Computed values

| compound | symmetry | system | theory | remark | result |
|---|---|---|---|---|---|
| monoclinic Co1 Fe1 Nb2 S2 | Pm | at the lattice parameters of Nb2CoAlS2 | PBE | - | magnetic moment 0.56 μ_B/atom |
| CsCl-type MgSc | - | uniaxial [110] strain of -1.6% | PET-MAD-S 1.6 (machine-learned potential) | - | strain energy per atom 1.441 meV atom⁻¹; uniaxial stress σ (positive in tension) -1.217 GPa |
| monoclinic Nb1 O8 Sc2 Ta1 | C2 | - | WC | - | calculated bandgap energy 2.61 eV |
| rhombohedral Ga1 In1 Te2 | R3m | - | PBE+D3 | - | V/N 33.8 Å³/atom |
| trigonal Se | - | under biaxial strain of -2.4% in the (0001) plane | optB88-vdW | - | strain energy per atom 3.420 meV atom⁻¹; average in-plane normal stress (+ tensile, − compressive) -0.884 GPa |
| BiSbSeTe2 | Imm2 | - | PET-OMAD-S (machine-learned potential) | - | V/N 29.7 Å³/atom |
| orthorhombic C1 Mo1 W1 | Pnc2 | uniaxial [100] strain of +1% | MACE-MPA-0 (machine-learned potential) | - | strain energy per atom 1.308 meV atom⁻¹; uniaxial stress σ (positive in tension) 3.326 GPa |
| SnSi2 | P3m1 | - | LDA | - | V/N 24.1 Å³/atom |
| hexagonal As1 Au1 Sr1 | P63/mmc | - | PET-OMat-S (machine-learned potential) | without LO-TO splitting | top zone-centre optical mode 150 cm-1 |
| InGaAlSb3 | P3m1 | +3.6% uniaxial strain along [11-20], other dimensions held | MACE-MPA-0 (machine-learned potential) | without LO-TO splitting | top zone-centre optical mode 277 cm-1 |
| orthorhombic Hf1 Si4 Ta1 Ti2 | Pmmm | external pressure of 4 GPa | LAK | - | calculated bandgap energy 0.00 eV |
| orthorhombic Cl4 Li2 Mn1 | Fmmm | - | MACE-MPA-0 (machine-learned potential) | - | compression modulus 35 GPa |